First-principles data

Task: estimate the r²SCAN result for an In atom (with a share of the trapped electrons; neighbours O at 2.15, 2.16 and 2.24 Å; nearest metal In at 2.87 Å; 3.95 Å from the defect) at interstitial H (charge -1; as a hydroxyl; nearest metals Zn at 2.5 Å, Zn at 2.6 Å, Ga at 2.9 Å, In at 3.4 Å and Ga at 3.5 Å) in In-Ga-Zn oxide (amorphous, 1:1:2 metal atomic ratio) (remark: not checked against measurements; a learned potential made the glass; metals trap two of the electrons, and in HSE06 such forms are almost never as stable as charge +1; without the cell's charged background, about 0.2 eV higher per unit of positive charge; with the core hole its sign may differ).
Answer: initial-state In 1s binding-energy shift (relative to its element's mean in the defect-free film) 0.32 eV and initial-state In 1s binding-energy shift (relative to the same atom without the defect) 0.03 eV

Q: What does r²SCAN give for an In atom (bonded to 6 O; to 5 O without the defect; 3.83 Å from the defect) at an O vacancy holding one H (charge -1; as H on metal; the missing O was bonded to 2 In and 1 Ga; nearest metals In at 1.8 Å, In at 2.1 Å, Ga at 2.1 Å, In at 3.7 Å and Ga at 3.7 Å) in amorphous In-Ga oxide (In:Ga = 1:1) (remark: not checked against measurements; a learned potential made the glass; metals trap two of the electrons, and in HSE06 such forms are almost never as stable as charge +1; without the cell's charged background, about 0.2 eV higher per unit of positive charge; with the core hole its sign may differ)?
A: The initial-state In 1s binding-energy shift (relative to its element's mean in the defect-free film) is -0.74 eV and the initial-state In 1s binding-energy shift (relative to the same atom without the defect) is -0.26 eV.

Task: estimate the r²SCAN result for an In atom (bonded to 5 O; 3.29 Å from the defect) at an O vacancy holding one H (charge -1; as H on metal; the missing O was bonded to 1 In, 1 Ga and 1 Zn; nearest metals Ga at 1.8 Å, Zn at 2.1 Å, In at 2.3 Å, Zn at 2.9 Å and Zn at 3.2 Å) in amorphous InGaZnO4 of low density (5.24 g/cm³) (remark: not checked against measurements; a learned potential made the glass; it may ionize in a larger cell; metals trap two of the electrons, and in HSE06 such forms are almost never as stable as charge +1; without the cell's charged background, about 0.2 eV higher per unit of positive charge; with the core hole its sign may differ).
Answer: initial-state In 1s binding-energy shift (relative to its element's mean in the defect-free film) 0.09 eV and initial-state In 1s binding-energy shift (relative to the same atom without the defect) 0.12 eV

Q: What does r²SCAN give for an In atom (bonded to 6 O; 2.94 Å from the defect) at interstitial H (charge -1; as H on metal; nearest metals Zn at 1.6 Å, Zn at 1.7 Å, Zn at 2.9 Å, In at 2.9 Å and Ga at 3.0 Å) in amorphous In-Ga-Zn oxide (In:Ga:Zn = 5:1:3) (remark: not checked against measurements; a learned potential made the glass; usually not the lowest form at this charge; without the cell's charged background, about 0.2 eV higher per unit of positive charge; with the core hole its sign may differ)?
A: The initial-state In 1s binding-energy shift (relative to its element's mean in the defect-free film) is -0.29 eV and the initial-state In 1s binding-energy shift (relative to the same atom without the defect) is -0.09 eV.

Q: What does r²SCAN give for an In atom (bonded to 4 O; to 5 O without the defect; 2.16 Å from the defect) at an O vacancy (charge +2; the missing O was bonded to 4 In; nearest metals In at 2.2 Å, In at 2.2 Å, In at 2.7 Å, In at 3.4 Å and In at 3.7 Å) in In-Ga-Zn oxide (amorphous, 4:1:1 metal atomic ratio) (remark: not checked against measurements; a learned potential made the glass; includes a lasting rearrangement of the glass; without the cell's charged background, about 0.2 eV higher per unit of positive charge; with the core hole its sign may differ)?
A: The initial-state In 1s binding-energy shift (relative to its element's mean in the defect-free film) is 0.29 eV and the initial-state In 1s binding-energy shift (relative to the same atom without the defect) is 0.23 eV.

Q: What does r²SCAN give for an In atom (bonded to 6 O; 2.89 Å from the defect) at interstitial H (charge -1; as a hydroxyl; nearest metals In at 2.4 Å, In at 2.5 Å, In at 2.6 Å, In at 2.9 Å and In at 3.1 Å) in In-Ga-Zn oxide (amorphous, 10:1:1 metal atomic ratio) (remark: not checked against measurements; a learned potential made the glass; it may ionize in a larger cell; metals trap two of the electrons, and in HSE06 such forms are almost never as stable as charge +1; without the cell's charged background, about 0.2 eV higher per unit of positive charge; with the core hole its sign may differ)?
A: The initial-state In 1s binding-energy shift (relative to its element's mean in the defect-free film) is 0.28 eV and the initial-state In 1s binding-energy shift (relative to the same atom without the defect) is 0.26 eV.

Q: What does r²SCAN give for an In atom (bonded to 6 O; 3.72 Å from the defect) at an O vacancy holding two H (charge 0; as two H on metals; the missing O was bonded to 3 In and 1 Ga; nearest metals Ga at 1.9 Å, In at 2.2 Å, In at 2.3 Å, In at 2.5 Å and In at 3.4 Å) in amorphous In-Ga oxide (In:Ga = 2:1) (remark: not checked against measurements; a learned potential made the glass; with the core hole its sign may differ)?
A: The initial-state In 1s binding-energy shift (relative to its element's mean in the defect-free film) is -0.03 eV and the initial-state In 1s binding-energy shift (relative to the same atom without the defect) is 0.00 eV.

Q: What does r²SCAN give for an In atom (bonded to 5 O; 3.86 Å from the defect) at interstitial H (charge +1; as a hydroxyl; nearest metals In at 2.6 Å, Zn at 2.6 Å, In at 2.7 Å, In at 3.1 Å and In at 3.2 Å) in indium zinc oxide (amorphous, 2 In per 1 Zn) (remark: not checked against measurements; a learned potential made the glass; includes a lasting rearrangement of the glass; without the cell's charged background, about 0.2 eV higher per unit of positive charge; with the core hole its sign may differ)?
A: The initial-state In 1s binding-energy shift (relative to its element's mean in the defect-free film) is 0.41 eV and the initial-state In 1s binding-energy shift (relative to the same atom without the defect) is 0.17 eV.

Q: What does r²SCAN give for an In atom (bonded to 5 O; 3.10 Å from the defect) at interstitial H (charge +1; as a hydroxyl; nearest metals Zn at 2.5 Å, In at 2.6 Å, In at 2.9 Å, In at 3.1 Å and Ga at 3.2 Å) in amorphous In-Ga-Zn oxide (In:Ga:Zn = 4:2:3) (remark: not checked against measurements; a learned potential made the glass; without the cell's charged background, about 0.2 eV higher per unit of positive charge; with the core hole its sign may differ)?
A: The initial-state In 1s binding-energy shift (relative to its element's mean in the defect-free film) is 0.67 eV and the initial-state In 1s binding-energy shift (relative to the same atom without the defect) is 0.49 eV.

Task: estimate the r²SCAN result for an In atom (bonded to 5 O; 3.86 Å from the defect) at interstitial H (charge +1; as a hydroxyl; nearest metals In at 2.6 Å, Zn at 2.7 Å, In at 2.7 Å, In at 2.7 Å and In at 2.8 Å) in In-Ga-Zn oxide (amorphous, 2:1:2 metal atomic ratio) (remark: not checked against measurements; a learned potential made the glass; without the cell's charged background, about 0.2 eV higher per unit of positive charge; with the core hole its sign may differ).
Answer: initial-state In 1s binding-energy shift (relative to its element's mean in the defect-free film) -0.43 eV and initial-state In 1s binding-energy shift (relative to the same atom without the defect) 0.08 eV

Q: What does r²SCAN give for an In atom (bonded to 5 O; 3.79 Å from the defect) at interstitial H (charge +1; as a hydroxyl; nearest metals Ga at 2.5 Å, In at 2.7 Å, Ga at 2.9 Å, Ga at 3.2 Å and In at 3.2 Å) in indium gallium oxide (amorphous, 3 In per 1 Ga) (remark: not checked against measurements; a learned potential made the glass; without the cell's charged background, about 0.2 eV higher per unit of positive charge; with the core hole its sign may differ)?
A: The initial-state In 1s binding-energy shift (relative to its element's mean in the defect-free film) is 0.26 eV and the initial-state In 1s binding-energy shift (relative to the same atom without the defect) is 0.13 eV.

Q: What does r²SCAN give for an In atom (bonded to 5 O; to 6 O without the defect; 2.86 Å from the defect) at interstitial H (charge -1; as a hydroxyl; nearest metals In at 2.5 Å, In at 2.6 Å, Zn at 2.6 Å, Zn at 2.7 Å and In at 2.9 Å) in In-Ga-Zn oxide (amorphous, 5:1:6 metal atomic ratio) (remark: not checked against measurements; a learned potential made the glass; it may ionize in a larger cell; metals trap two of the electrons, and in HSE06 such forms are almost never as stable as charge +1; includes a lasting rearrangement of the glass; without the cell's charged background, about 0.2 eV higher per unit of positive charge; with the core hole its sign may differ)?
A: The initial-state In 1s binding-energy shift (relative to its element's mean in the defect-free film) is 0.32 eV and the initial-state In 1s binding-energy shift (relative to the same atom without the defect) is 0.23 eV.